PBEsol + Boltzmann transport with a constant mean free path gives hexagonal Be5 Sc1 in P6/mmm (r2SCAN structure) (remark: the same calculation in r2SCAN missed its lab check) an ordinary Hall coefficient for B ∥ a and ωcτ ≪ 1 at 295 K (RH < 0 for electrons) of 2.23 ×10⁻¹⁰ m³/C, a normal Hall coefficient at 295 K in a weak magnetic field parallel to c (negative for n-type conduction) of 0.125 ×10⁻¹⁰ m³/C and a low-field ordinary Hall constant at 295 K, averaged over field directions (positive if hole-like) of 1.53 ×10⁻¹⁰ m³/C.